Simulation summary

formula; space group; system; theory; remark; result; observed
Ge6SnSe8; -; sheet; HISS; -; ionization potential 6.03 eV; -
Sr2NiO3Cl(100) surface; P4/nmm, tetragonal; 3.8 Å thick film; HSE06; doubtful; calculated band gap 0.97 eV; -
Hf6MoAl; I4/mmm; (100) surface, 11.3 Å film; PBEsol; -; work function 4.17 eV; -
Ti5Ru3; -; (110) film, about 9 Å thick, with Mn for the outermost Ru; SOGGA; -; work function 4.36 eV; -
Rh5Ni4(001) surface; I4/mmm, tetragonal; 3.6 Å thick film; PBEsol; -; "spin polarisation near the Fermi level -33.81 %; largest spin moment on one atom 0.763 μB"; -
Ca2PbBr6; P-31m; (10-10) surface, 18.9 Å film; r2SCAN+rVV10; -; ionization potential 6.52 eV; -
Mg5Pt3; I4/mcm, tetragonal; -; PET-OMAD-S (machine-learned potential); -; energy of formation -0.68 eV per atom; -
SrNiO3; Pnma; (001) surface, 8.0 Å film; HISS; -; net moment 0.27 μB per atom; -
monoclinic AlNbO4; -; Ir on the Nb site, with 16.7% iridium; r2SCAN; doubtful; calculated widest gap near the Fermi level 1.118 eV; -
Ba4Ru4As3P; I4mm, tetragonal; -; PBEsol; -; bulk modulus 32 GPa; -
Zr2PtAu3; P4mm, tetragonal; Hf on the Zr site (next to 6 Au and 4 Pt), on 1 of 8 sublattice sites; r2SCAN+rVV10; -; density of states within about 0.4 eV of the Fermi level 0.363 states/eV per atom; -
In2Al5Sb7; I-4m2, tetragonal; Si on the Al site (site 3 of 3), on 1 of 10 sublattice sites; optB88-vdW; -; substitution energy 1.78 eV; -
Ta4Nb4AsP7; Cm, monoclinic; neutral antisite Ta on the Nb sublattice (site 3 of 4), 32-atom supercell; WC; -; density of states within about 0.4 eV of the Fermi level 0.219 states/eV per atom; -
Ge2Bi2Te5; P1; neutral Bi vacancy (site 3 of 4), 36-atom cell; HSE06; -; "calculated widest gap near the Fermi level 0.586 eV; calculated gap between filled and empty levels 0.000 eV"; -
HgGa2Se2; C2/m; (010) surface, 5.6 Å film; TM; doubtful: it includes the strain energy of another functional's geometry; surface energy 0.58 J/m²; -
InSbO3(11-20) surface; R3m, rhombohedral; 8.9 Å thick film; LDA; -; electron affinity 4.50 eV; -
BaSr3Ca4Sn4; Pm, monoclinic; -; PBEsol; doubtful: the gap is so narrow that the bands may be inverted; hole mass (harmonic mean over directions) 0.334 m_e; -
Ag2SiSeTe2; Cmc21; -; r2SCAN; -; volume 28.4 Å³ per atom; -
CeRu2Ge2; I4/mmm, tetragonal; neutral antisite Ge on the Ru sublattice, relative to the pure elements, supercell of 25 atoms; PBEsol; -; defect formation energy 1.56 eV; -
VPt3; P6_3/mmc, hexagonal; Ag on the Pt site, on 1 of 18 sublattice sites; HISS; doubtful: the cells may be in different spin or electronic states, so their differences needn't come from the stated change; "density of states within about 0.4 eV of the Fermi level 0.453 states/eV per atom; spin polarisation near the Fermi level 25.45 %; net spin moment of the cell 9.642 μB; largest spin moment on one atom 1.959 μB"; -
alpha-WO3; P4/nmm, tetragonal; -; DSH; -; "calculated widest gap near the Fermi level 2.034 eV; calculated gap between filled and empty levels 2.034 eV"; WO3 (P21/c): band gap 2.8 eV (approximate)
HfZrN2; P-6m2, hexagonal; C on the N site, with 12.5% carbon; HSE06; -; density of states within about 0.4 eV of the Fermi level 0.187 states/eV per atom; -
LiBaP; P-6m2, hexagonal; neutral P vacancy, 54-atom supercell; HSE06; doubtful; calculated widest gap near the Fermi level 0.758 eV; -
MgNi4O8; R-3m, rhombohedral; Se on the O site (3-fold site), on 1 of 16 sublattice sites; optPBE-vdW; not the ground state; "net spin moment of the cell 3.942 μB; largest spin moment on one atom 1.553 μB"; -
LaAuN; P4/nmm, tetragonal; neutral N vacancy, 24-atom supercell; PBEsol; -; density of states within about 0.4 eV of the Fermi level 0.324 states/eV per atom; -
Au5Cu3Sn8; P3m1; Al substituting for Sn (site 6 of 8), 1 in 24; rev-vdW-DF2; doubtful: it includes the strain energy of another functional's geometry; substitution energy -0.14 eV; -
In2AlP3; C222_1, orthorhombic; -; r2SCAN; -; "lattice constant a 5.765 Å; lattice constant b 17.23 Å; lattice constant c 5.758 Å"; -
IrPtNi2Al4; Cm; Cu substituting for Ni (next to 8 Al, 4 Ir, 1 Ni and 1 Pt), 1 in 8; r2SCAN+rVV10; -; substitution energy 0.68 eV; -
YZrCu4Si4; P4/mmm, tetragonal; Fe on the Cu site, with 25% iron; MS-B86bl; -; "density of states within about 0.4 eV of the Fermi level 0.338 states/eV per atom; spin polarisation near the Fermi level -3.40 %; net spin moment of the cell 1.45 μB; largest spin moment on one atom 1.560 μB"; -
Pd5Au4Ag2; P-1, triclinic; -; EAM (force field); -; volume 15.9 Å³ per atom; -
FrSeO2F(010) surface; P2_1/m, monoclinic; 16.5 Å thick film; r2SCAN+D3(BJ)-ATM; -; ionization potential 6.77 eV; -
Y2P2TeSe; P-1, triclinic; -; PET-MAD-S 1.6 (machine-learned potential); -; volume 23.1 Å³ per atom; -